Simulation summary

Formula, Symmetry, Case, Theory, Remark, Result
Nb₅Si₃(110) contact to rhombohedral GeTe(112̄0), -, -, r²SCAN+rVV10 with HSE06 band edges, this method failed a lab check: a barrier's change between two metals on one substrate, p-SBH 0.09 eV
MnCs₂GeCl₆, "Fm3̄m, No. 225", -, r²SCAN with spin–orbit coupling, -, orbital moment μ_L of Mn with magnetisation parallel to [1 1 1̄] 0.005 Bohr magnetons; orbital moment μ_L of Mn with magnetisation parallel to [1 1̄ 0] 0.005 Bohr magnetons
Hg(NO3)(OH), P21/c, "interstitial Hg, in equilibrium with the phases into which the crystal would decompose", r²SCAN+rVV10 with HSE06 band edges, further charges may be stable, defect formation energy at the valence band maximum (q = +1) 0.12 eV
VZn₂BiO₆, "P1̄, No. 2", "Al substituting for Zn, Wyckoff position 2i (0.28, 0.91, 0.59), at the chemical potential limit that most favours the defect", r²SCAN with HSE06 band edges, further charges may be stable, formation energy with the Fermi level at midgap 0.25 eV
BiPm₂K₃Se₆, "C2/m, No. 12", -, HSE06 hybrid DFT, 4f levels left out, calculated band gap with SOC 2.77 eV; calculated E_g^dir (with SOC) 2.80 eV
OsCeSi₃, "I4mm, No. 107", -, r2SCAN meta-GGA, -, electric field gradient (EFG) V_zz at osmium nuclei -11.2 ×10²¹ V/m²; asymmetry parameter of the electric field gradient at Os 0.00; unsigned quadrupole coupling constant (QCC) of Os 233 MHz; highest zero-field quadrupole resonance frequency of the Os nuclei 116 MHz
palmierite (K₂PbS₂O₈), -, vanadium substituting for Pb, r²SCAN with HSE06 band edges, further charges may be stable, classical ΔE_b for nonradiative electron capture at charge +1 0.50 eV
Bi₂Ge₂Se₅, "P3̄m1, No. 164", electrons, HSE06 with spin–orbit coupling, -, thermopower at 900 K for a doping level of 1e+18 cm⁻³ 44 μV K⁻¹
CoMnCaP₂, "I4̄m2, No. 119", -, r²SCAN with spin–orbit coupling, -, magnetic anisotropy energy density 0.22 MJ/m³; anisotropy energy E_ani 0.054 meV per magnetic atom; magnetic anisotropy field H_K 2.0 T; magnetic hardness parameter √(K/(μ₀M_s²)) 1.92; theoretical limit of the magnetic energy product (BH)_max 15 kJ/m³
NiPd6Sb, C2/m, -, r²SCAN with spin–orbit coupling, -, Ni orbital moment for magnetization along [1 0 −0.93] 0.081 Bohr magnetons
Na₂Ca₃B₅O₁₈S₂H₂Cl, "C2/c, No. 15", T = 300 K, r2SCAN meta-GGA, -, phonon frequency at which cumulative κ_lat reaches 90% of the total 431 cm⁻¹
Np₃LiNa₂Se₆, "C2/m, No. 12", -, r²SCAN+rVV10, -, energy above the ground-state hull 7 meV/atom